When C diffusion along the Σ9 (221)[1-10] symmetric tilt grain boundary in fcc Ag is calculated with RPBE (remark: the same calculation in r2SCAN missed its lab check), the energy barrier for interstitial carbon migration parallel to [1-10] is 0.18 eV and the energy barrier for interstitial carbon migration parallel to [11-4] is 0.59 eV.
When C diffusion along the coincidence interface of Mo(110) with TiN(001) (12:10 heterointerface supercell, azimuthal angle 26.2°, misfit strain of -1.9% and -4.1% accommodated in TiN) is calculated with r2SCAN meta-GGA (remark: this method missed its lab check; an idealized interface), the energy barrier for interstitial carbon migration parallel to [-111] is 2.28 eV and the energy barrier for interstitial carbon migration parallel to [1-12] is 2.32 eV.